DFT results

monoclinic InGaPAs in Cm, no. 8 by GGA-PBE → mean atomic volume 25.0 A^3/atom
tetragonal ZrCuSi2 in P4/nmm, no. 129, -2% biaxial strain in the (001) plane by PW91 → density of states within about 0.2 eV of the Fermi energy 0.361 states/eV per atom
tetragonal Ti2CN in P4/mmm, no. 123 by GGA-PBEsol → lattice constant a 3.003 angstrom, unit-cell parameter c 4.249 angstrom, mass density 5.276 g cm⁻³, average nearest-neighbor distance ⟨dNN⟩ 2.124 angstrom, shortest Ti–X distance (X in the first shell) 2.124 angstrom, distance from titanium to the furthest atom in its first coordination sphere 2.124 angstrom
tetragonal W2PtGe5 in P4/mmm, no. 123 by r²SCAN → E_f 0.59 eV atom⁻¹